DFT results

MACE-MPA-0 (machine-learned potential) run on AgCu2Al3O6 (C2/m) (remark: without LO-TO splitting) finished: ω_max(Γ) = 699 cm-1
GGA-PBEsol run on ordered Hf0.25Zr0.75 (P-6m2) (remark: without LO-TO splitting) finished: ω_max(Γ) = 145 cm-1
MACE-MPA-0 (machine-learned potential) run on CdSnS3 (R-3) (remark: without LO-TO splitting) finished: ω_max(Γ) = 312 cm-1
PBE+D3(BJ) run on ZrSnS4 (P2/m) (remark: without LO-TO splitting) finished: ω_max(Γ) = 328 cm-1
Stillinger-Weber (force field) run on ordered CdS0.2Se0.4Te0.4 (R3m) (remark: without LO-TO splitting) finished: ω_max(Γ) = 345 cm-1
PET-OMat-S+D3(BJ) (machine-learned potential) run on ordered InP0.5Sb0.5 (P3m1) (remark: without LO-TO splitting) finished: ω_max(Γ) = 287 cm-1
MACE-MPA-0 (machine-learned potential) run on W2MoSi6 (C222) (remark: without LO-TO splitting) finished: ω_max(Γ) = 430 cm-1
MACE-MPA-0 (machine-learned potential) run on RuCuAl2 (Cmme) (remark: without LO-TO splitting) finished: ω_max(Γ) = 462 cm-1
PET-OMat-S (machine-learned potential) run on Ni2AsBi (P-6m2) (remark: without LO-TO splitting) finished: ω_max(Γ) = 257 cm-1
PET-OMAD-S (machine-learned potential) run on Ga2AlAs3 (Cmc21) (remark: without LO-TO splitting) finished: ω_max(Γ) = 353 cm-1
PBE+D3(BJ) run on NbOSe (P6_3mc) (remark: without LO-TO splitting) finished: ω_max(Γ) = 462 cm-1
PET-OMat-S+D3(BJ) (machine-learned potential) run on BiSbSTe2 (C2/m) (remark: without LO-TO splitting) finished: ω_max(Γ) = 205 cm-1
GGA-PBEsol run on ordered Sn0.5Si0.5O2 (C222_1) (remark: without LO-TO splitting) finished: ω_max(Γ) = 1037 cm-1
PET-OMat-S (machine-learned potential) run on ordered Hf0.75Zr0.25N (R-3m) (remark: without LO-TO splitting) finished: ω_max(Γ) = 512 cm-1
PET-MAD-S 1.6 (machine-learned potential) run on HfZrTiN3 (Imm2) (remark: without LO-TO splitting) finished: ω_max(Γ) = 548 cm-1
EAM (force field) run on Au2Cu3 (C2/m) (remark: without LO-TO splitting) finished: ω_max(Γ) = 227 cm-1
PET-OMAD-S (machine-learned potential) run on AgCu2AuSn2 (I4mm) (remark: without LO-TO splitting) finished: ω_max(Γ) = 182 cm-1
PET-OMat-S (machine-learned potential) run on ordered InP0.8As0.2 (R3m) (remark: without LO-TO splitting) finished: ω_max(Γ) = 314 cm-1
PET-OMat-S (machine-learned potential) run on RhCo4 (I4/m) (remark: without LO-TO splitting) finished: ω_max(Γ) = 225 cm-1
MACE-MPA-0 (machine-learned potential) run on Co2ZnSn (P4/mmm) (remark: without LO-TO splitting) finished: ω_max(Γ) = 191 cm-1
MACE-MPA-0 (machine-learned potential) run on RhCo (C2/m) (remark: without LO-TO splitting) finished: ω_max(Γ) = 247 cm-1
PET-OMat-S (machine-learned potential) run on NiCuAl (P3m1) (remark: without LO-TO splitting) finished: ω_max(Γ) = 337 cm-1
PET-OMat-S (machine-learned potential) run on CdMnTe2 (Pmn2_1) (remark: not the ground state; without LO-TO splitting) finished: ω_max(Γ) = 183 cm-1
GGA-PBEsol run on YScIn2N4 (C2/m) (remark: without LO-TO splitting) finished: ω_max(Γ) = 577 cm-1